1. SrScNiAs2 (I-4m2): PET-OMat-S (machine-learned potential) modulus of rigidity (Hill average) 21.99 GPa, Young's modulus (Voigt–Reuss–Hill average) 58.04 GPa, elastic constant C11 94.40 GPa, elastic constant C12 44.00 GPa, elastic constant C13 41.69 GPa, elastic constant C33 57.22 GPa
2. Ag3 Sc1 Y1 (Cmcm): PET-MAD-S 1.6 (machine-learned potential) modulus of rigidity (Hill average) 25.71 GPa, Young's modulus (Voigt–Reuss–Hill average) 69.08 GPa, highest zone-center phonon frequency of the computed cell 188.6 cm^-1, E_mix (ref. Sc2Ag3 and Y2Ag3, both I4/mmm) 13.05 meV per atom, polycrystalline Poisson's ratio ν (Hill average) 0.343, speed of sound (longitudinal, polycrystalline) 3.848 km s⁻¹
3. Hf1 Pd1 Pt1 Zn1 (I-4m2): PET-OMAD-S (machine-learned potential) modulus of rigidity (Hill average) 44.44 GPa, Young's modulus (Voigt–Reuss–Hill average) 122.8 GPa, elastic constant C11 184.1 GPa, elastic constant C12 160.8 GPa, elastic constant C13 165.2 GPa, elastic constant C33 235.8 GPa
4. Ga1 Mg1 Zn1 (P63/mmc): PET-OMat-S (machine-learned potential) modulus of rigidity (Hill average) 13.74 GPa, Young's modulus (Voigt–Reuss–Hill average) 37.68 GPa, elastic constant C11 88.13 GPa, elastic constant C12 48.78 GPa, elastic constant C13 37.43 GPa, elastic constant C33 47.33 GPa
5. Ag1 As2 Ga3 Te2 (P-4m2): PET-MAD-S 1.6 (machine-learned potential) modulus of rigidity (Hill average) 24.83 GPa, Young's modulus (Voigt–Reuss–Hill average) 64.38 GPa, elastic constant C11 93.69 GPa, elastic constant C12 21.53 GPa, elastic constant C13 40.44 GPa, elastic constant C33 83.40 GPa
6. CdB2GeO6 (R-3): DFT (PBEsol) modulus of rigidity (Hill average) 70.70 GPa, Young's modulus (Voigt–Reuss–Hill average) 184.7 GPa, elastic constant C11 349.9 GPa, elastic constant C12 127.6 GPa, elastic constant C13 98.43 GPa
7. Al1 As7 Ga5 In1 (R3m): PET-OMat-S (machine-learned potential) modulus of rigidity (Hill average) 34.99 GPa, Young's modulus (Voigt–Reuss–Hill average) 87.33 GPa, elastic constant C11 108.9 GPa, elastic constant C12 34.40 GPa, elastic constant C13 28.08 GPa, elastic constant C33 121.1 GPa
8. Ag1 Au3 La2 Si4 (C222): PET-OMat-S (machine-learned potential) modulus of rigidity (Hill average) 51.37 GPa, Young's modulus (Voigt–Reuss–Hill average) 132.4 GPa, highest zone-center phonon frequency of the computed cell 403.9 cm^-1, E_mix (ref. LaAg2Si2 and LaAu2Si2, both I4/mmm) -5.700 meV per atom, polycrystalline Poisson's ratio ν (Hill average) 0.289, speed of sound (longitudinal, polycrystalline) 4.352 km s⁻¹